Calculated properties

Calculations on YCu4Sn [F-43m] with r²SCAN yield a calculated electronic band gap E_g with SOC included of 0.00 eV.

With HSE, we obtain for Rb2HgCdSb2 [P-6m2] a calculated electronic band gap E_g with SOC included of 0.30 eV.

With r²SCAN, we obtain for ScHf2Co4Si4 [Immm] a calculated electronic band gap E_g with SOC included of 0.00 eV.

With r²SCAN, we obtain for Rh2Ir [Immm] a calculated electronic band gap E_g with SOC included of 0.00 eV.

With r²SCAN+rVV10, we obtain for La6ZnSb15 [Imm2] a calculated electronic band gap E_g with SOC included of 0.00 eV.

With r²SCAN, we obtain for Pt2CuGe [P4/mmm] a calculated electronic band gap E_g with SOC included of 0.00 eV.

Calculations on Zr2WCo3 [R-3m] with r²SCAN yield a calculated electronic band gap E_g with SOC included of 0.00 eV.

Calculations on PtCu4Au4 [I4/mmm] with r²SCAN yield a calculated electronic band gap E_g with SOC included of 0.00 eV.

Calculations on K2U2HfSe6 [C2/m] with r²SCAN+rVV10 yield a calculated electronic band gap E_g with SOC included of 0.00 eV.

Calculations on Ir3InGa2 [P4/mmm] with r²SCAN yield a calculated electronic band gap E_g with SOC included of 0.00 eV.

With r²SCAN, we obtain for Mg3Pd4Bi [R-3m] a calculated electronic band gap E_g with SOC included of 0.00 eV.

Calculations on TiTaMn2 [P4/mmm] with r²SCAN yield a calculated electronic band gap E_g with SOC included of 0.00 eV.

With HSE, we obtain for SrTa2Nb2O6 [P4/mmm] a calculated electronic band gap E_g with SOC included of 0.00 eV.

With r²SCAN+U, we obtain for CaMn2PuO6 [Cm] a calculated electronic band gap E_g with SOC included of 0.00 eV.

Calculations on Zr4C2Sb [Cmcm] with r²SCAN yield a calculated electronic band gap E_g with SOC included of 0.00 eV.

With r²SCAN, we obtain for La2Pd2SbAs [P-6m2] a calculated electronic band gap E_g with SOC included of 0.00 eV.

Calculations on SrPt2InSi [P4/nmm] with r²SCAN yield a calculated electronic band gap E_g with SOC included of 0.00 eV.

With r²SCAN+rVV10, we obtain for PdTe2Se4 [Cmmm] a calculated electronic band gap E_g with SOC included of 0.00 eV.

With r²SCAN, we obtain for RhIr8 [I4/mmm] a calculated electronic band gap E_g with SOC included of 0.00 eV.

With r²SCAN+rVV10, we obtain for Ac3SiSe2 [Immm] a calculated electronic band gap E_g with SOC included of 0.00 eV.

Calculations on BaPdPtAl2 [P4/nmm] with r²SCAN yield a calculated electronic band gap E_g with SOC included of 0.00 eV.

With r²SCAN, we obtain for Ni5Ir4 [I4/mmm] a calculated electronic band gap E_g with SOC included of 0.00 eV.

Calculations on Cs3Sn2Br9 [P-3m1] with HSE yield a calculated electronic band gap E_g with SOC included of 0.00 eV.

With HSE, we obtain for K2TlS2 [Cmc21] a calculated electronic band gap E_g with SOC included of 0.00 eV.